DFT results

- α-cristobalite SiO2(101) with 4.9 single silanols per nm², band of the O-H stretch of OH bonded to Al (one mode per cell) at the reacting site after the step Al-O-H* + HfCl4 → Al-O-HfCl3* + HCl (earlier: AlMe3 monomer binds at O-H and loses Me as CH4, then H2O replaces the grafted group's Me with OH, releasing CH4 (twice)), 1.6 nm² cell: r²SCAN+rVV10 (remark: such values missed their lab check in r2SCAN+rVV10; the product may have lower forms) harmonic wavenumber 3885 cm^-1, Morse-corrected vibrational frequency 3701 cm^-1, harmonic freq. (deuterated, H → D) 2830 cm^-1